First-principles data

β-Si3N4(0001) (NH2: 6.0 nm⁻², NH: 6.0 nm⁻²), band of the symmetric N-H stretch of weakly hydrogen-bonded NH2 bonded to Si (2 modes per cell) at the reacting site before the step N-H* + SiMe2(NMe2)2 → N-SiMe(NMe2)2* + CH4, lateral cell size 1.5 nm² by rev-vdW-DF2 (remark: not checked against measurements) → infrared band strength per cell for out-of-plane polarisation 0.0 km/mol
α-cristobalite SiO2(101) with 4.9 single silanols per nm², band of the antisymmetric C-H stretch of CH3 bonded to N (the 3rd highest in wavenumber of 3 such; 2 modes per cell) at the reacting site after the step O-H* + Mo(NtBu)2(NMe2)2 → O-Mo(NtBu)2(NMe2)* + HNMe2, 1.6 nm² cell by rev-vdW-DF2 (remark: not checked against measurements; the product may have lower forms) → infrared band strength per cell for out-of-plane polarisation 71 km/mol
H-terminated Si(100)-(2×1) (one H per dimer atom), band of the Ru-C stretch of CH bonded to two C and Ru (mixed with the motion of the slab's own bonds; Ru-Si stretch of Si bonded to Ru and four Si; the lower in wavenumber of 2 such; one mode per cell) at the reacting site after the step Si-H* + RuCp2 → Si-Ru(C5H5)* + CpH, lateral cell size 1.2 nm² by rev-vdW-DF2 (remark: not checked against measurements; the product may have lower forms; less sure, as it couples to atoms that were held) → infrared band strength per cell for out-of-plane polarisation 0.9 km/mol
surface-hydroxylated α-Al2O3(0001) with bridge-bonded OH at an areal density of 15.3 nm⁻², band of the bend of OH bonded to two Al and Mo (the 2nd highest in wavenumber of 4 such; one mode per cell) at the reacting site after the step O-H* + MoOCl4 → O-MoOCl3* + HCl, lateral cell size 1.4 nm² by PBEsol (remark: not checked against measurements; the product may have lower forms; rough, from few k-points) → integrated IR absorption intensity per cell, summed over both in-plane polarisations 240 km/mol